Simulation summary

compound	space group	case	method	remark	result
cubic silicon	Fd3̄m	S_Si at the extrinsic Frank partial, Burgers vector 1/3⟨111⟩, line along ⟨110⟩, fault plane (111), core structure: 5/7 ring, with every atom fourfold, one defect per 15.4 Å of line	r²SCAN	not checked against measurements	charge transition level ε(+1/0) at the dislocation core, relative to the bulk VBM 0.36 eV; Fermi level above the bulk VBM at which the defect in the bulk changes between charge states +2 and +1 0.23 eV; Fermi level above the bulk VBM at which the defect in the bulk changes between charge states +1 and 0 0.58 eV
BP	F-43m	P on B's site at the B core of the 30° Shockley partial, Burgers vector 1/6⟨112⟩, line along ⟨110⟩, glide plane (111), core structure: glide set, with its core atoms paired along the line, one defect per 12.8 Å of line	HSE06 on r2SCAN geometries	not checked against measurements; includes the potential of a charged line, which depends on the cell	charge transition level ε(+2/+1) at the dislocation core, relative to the bulk VBM 1.28 eV
hexagonal aluminum nitride	P6₃mc	interstitial N at the ⟨a+c⟩ mixed TD, b = (1/3)⟨11-23⟩, u = [0001], gliding on (11̄00), lowest-energy core of those found, linear defect density 1/(10.0 Å)	HSE06 on r2SCAN geometries	not checked against measurements	Fermi level above the bulk VBM at which the defect in the bulk changes between charge states +2 and +1 0.40 eV; Fermi level above the bulk VBM at which the defect in the bulk changes between charge states +1 and 0 2.19 eV; Fermi level above the bulk VBM at which the defect in the bulk changes between charge states 0 and -1 2.71 eV; Fermi level above the bulk VBM at which the defect in the bulk changes between charge states -1 and -3 4.99 eV
cubic indium phosphide	F4̄3m	P vacancy at the P-core 30° Shockley partial, Burgers vector 1/6⟨112⟩, line along ⟨110⟩, glide plane (111), core structure: glide set, with its core atoms paired along the line, one defect per 16.7 Å of line	r²SCAN	not checked against measurements	Fermi level above the bulk VBM at which the defect in the bulk changes between charge states +1 and -1 0.76 eV
cubic gallium arsenide	F4̄3m	Fe substituting for Ga at the Ga-core 60° perfect dislocation, Burgers vector 1/2⟨110⟩, line along ⟨110⟩, glide plane (111), core structure: glide set, with a 5/7 ring and a single period, one defect per 16.0 Å of line	HSE06 on r2SCAN geometries	not checked against measurements; includes the potential of a charged line, which depends on the cell	charge transition level ε(+1/-1) at the dislocation core, relative to the bulk VBM 0.27 eV
cubic gallium antimonide	F4̄3m	substitutional Si on the Sb site at the Ga-core 30° Shockley partial, Burgers vector 1/6⟨112⟩, line along ⟨110⟩, glide plane (111), core structure: glide set, with its core atoms paired along the line, one defect per 17.3 Å of line	HSE06 on r2SCAN geometries	not checked against measurements; includes the potential of a charged line, which depends on the cell; an electronic state is unsure	charge transition level ε(+1/-1) at the dislocation core, relative to the bulk VBM 0.17 eV
cubic gallium phosphide	F4̄3m	Ni_Ga at the P core of the perfect 60° dislocation, Burgers vector 1/2⟨110⟩, line along ⟨110⟩, glide plane (111), core structure: glide set, with a 5/7 ring and a single period, one defect per 15.4 Å of line	r²SCAN	not checked against measurements; includes the potential of a charged line, which depends on the cell	charge transition level ε(+1/-1) at the dislocation core, relative to the bulk VBM 0.87 eV
cubic aluminum antimonide	F4̄3m	Sb substituting for Al at the Al core of a 30° Shockley partial, Burgers vector 1/6⟨112⟩, line along ⟨110⟩, glide plane (111), core structure: glide set, with its core atoms paired along the line, one defect per 17.5 Å of line	r²SCAN	not checked against measurements	Fermi level above the bulk VBM at which the defect in the bulk changes between charge states +2 and +1 0.28 eV; Fermi level above the bulk VBM at which the defect in the bulk changes between charge states +1 and 0 0.71 eV
hexagonal silicon carbide	P6₃mc	Cl_C at the Si-core 90° Shockley partial in the basal plane, 4H polytype, Burgers vector 1/3⟨1-100⟩, line along ⟨11-20⟩, glide plane (0001), core structure: glide set, with the double-period reconstruction, one defect per 12.3 Å of line	r²SCAN	not checked against measurements	Fermi level above the bulk VBM at which the defect in the bulk changes between charge states +1 and 0 2.05 eV; Fermi level above the bulk VBM at which the defect in the bulk changes between charge states 0 and -1 2.45 eV
cubic germanium	Fd3̄m	substitutional Ni on the Ge site at the 90° Shockley partial dislocation, Burgers vector 1/6⟨112⟩, line along ⟨110⟩, glide plane (111), core structure: glide set, with the single-period reconstruction, one defect per 16.1 Å of line	r²SCAN	not checked against measurements	charge transition level ε(0/-1) at the dislocation core, relative to the bulk VBM 0.13 eV; Fermi level above the bulk VBM at which the defect in the bulk changes between charge states 0 and -1 0.09 eV